Simulation summary

[r2SCAN] C2CuN2Se2 (C2/m), under 0.5 GPa pressure: mean density of states in a window of roughly ±0.2 eV centred on EF = 0.240 states/eV per atom, spin polarization P close to the Fermi level = -12.45 %, largest atomic spin magnetic moment = 0.221 μB
[WC] Ru2Al3 (I4/mmm), -1.5% uniaxial strain parallel to [100] (remark: doubtful: the average over energy may be far from the value at the Fermi level itself, and can even change the other way): mean density of states in a window of roughly ±0.2 eV centred on EF = 0.274 states/eV per atom
[r2SCAN] EuAuBi (P63/mmc) (remark: doubtful: the average over energy may be far from the value at the Fermi level itself, and can even change the other way): mean density of states in a window of roughly ±0.2 eV centred on EF = 0.632 states/eV per atom, spin polarization P close to the Fermi level = 92.81 %
[HSEsol] RhCuAl2 (P4/mmm): mean density of states in a window of roughly ±0.2 eV centred on EF = 0.209 states/eV per atom, average electron speed at the Fermi level = 9.765 10⁵ m/s
[r2SCAN] V3Co2Ga3 (P-62m): mean density of states in a window of roughly ±0.2 eV centred on EF = 0.754 states/eV per atom
[LDA] Sr2CaRuO6 (I4/m), (001) in-plane biaxial strain of -2.4%: mean density of states in a window of roughly ±0.2 eV centred on EF = 0.430 states/eV per atom, spin polarization P close to the Fermi level = 50.82 %, largest atomic spin magnetic moment = 0.882 μB, ΔE vs. the undeformed cell = 10.81 meV per atom, average in-plane stress (tensile positive) = -5.997 GPa
[TASK] ZrIrNiSn (R3m), -2.4% uniaxial strain parallel to [11-20]: mean density of states in a window of roughly ±0.2 eV centred on EF = 0.599 states/eV per atom, average electron speed at the Fermi level = 3.955 10⁵ m/s
[PBEsol] In3PSb2 (Cm) (remark: doubtful: the cells may differ in a second way, such as a distortion that only some of them made, so their differences needn't come from the stated change): mean density of states in a window of roughly ±0.2 eV centred on EF = 0.343 states/eV per atom
[LDA] SnPt2STe4Se (Cm), +4.5% [001]/[010] shear strain: mean density of states in a window of roughly ±0.2 eV centred on EF = 0.209 states/eV per atom
[HSE06] Mg3La3RuPd2 (P-62m): mean density of states in a window of roughly ±0.2 eV centred on EF = 0.567 states/eV per atom
[r2SCAN] BaIrGeO6 (P312), (0001) in-plane biaxial strain of +1% (remark: doubtful: the average over energy may be far from the value at the Fermi level itself, and can even change the other way): mean density of states in a window of roughly ±0.2 eV centred on EF = 0.184 states/eV per atom
[LDA] CaCoSb2 (P4/nmm), under 6 GPa pressure: mean density of states in a window of roughly ±0.2 eV centred on EF = 0.587 states/eV per atom, spin polarization P close to the Fermi level = 9.11 %, largest atomic spin magnetic moment = 0.459 μB, element-resolved orbital moment for the most magnetic element = 0.033 μB